We ran AM05 on hexagonal Mo3Ru5 (P-6m2, hexagonal) and found that its DOS near E_F (about ±0.4 eV) is 0.960 states/eV per atom.
When hexagonal TaMo2CN2 (P-6m2, hexagonal) is calculated with optB86b-vdW, the DOS near E_F (about ±0.4 eV) is 0.313 states/eV per atom.
We ran HISS on the (010) facet of orthorhombic LaO2 (Amm2, orthorhombic) (7.4 Å film) and found that its electron affinity (EA) is 1.82 eV.
We ran MACE-MPA-0 (machine-learned potential) on Zr3Co2Cu3 (P-62m) and found that its isotropic shear modulus μ (Hill approximation) is 49.31 GPa, its aggregate Young's modulus Y (VRH) is 131.8 GPa, its elastic constant C11 is 199.8 GPa, its elastic constant C12 is 89.66 GPa, its elastic constant C13 is 111.3 GPa and its elastic constant C33 is 182.1 GPa.
When Sr6HfO8 (Fm-3m) is calculated with HSE06, the calculated E_g is 4.95 eV.
When a thin film exposing the (001) face of Ir2NiGe4 (about 11 Å thick (on the ordered crystal's own axes), with Pt for the outermost Ir) is calculated with PBEsol, the work function is 4.83 eV.
We ran PBEsol on a tungsten-for-vanadium substitution (W_V) (next to 4 Pt and 10 V) in tetragonal V7Pt (I4/mmm, tetragonal) (1 in 28) and found that its DOS near E_F (about ±0.4 eV) is 0.865 states/eV per atom.
When Fe substituting for Co (site 2 of 3) in Sr2RuCo3Ge4 (C222) (1 in 9) is calculated with r2SCAN+rVV10 (remark: doubtful: it includes the strain energy of another functional's geometry), the substitutional energy is 0.64 eV.
When the (001) facet of monoclinic Cu2RhSe4 (P2/m, monoclinic) (17.1 Å film) is calculated with PBEsol, the calculated E_g is 0.00 eV.
We ran TASK on trigonal Ta2Sn3SSe9 (P3m1, trigonal) and found that its DOS near E_F (about ±0.4 eV) is 0.267 states/eV per atom.
When the (001) facet of orthorhombic ZnGeO3 (Pnma, orthorhombic) (10.0 Å film) is calculated with HSEsol, the calculated E_g is 3.09 eV.
We ran HSE06 on trigonal MgBe2P2 (P-3m1, trigonal) and found that its mean atomic volume is 14.2 Å³/atom.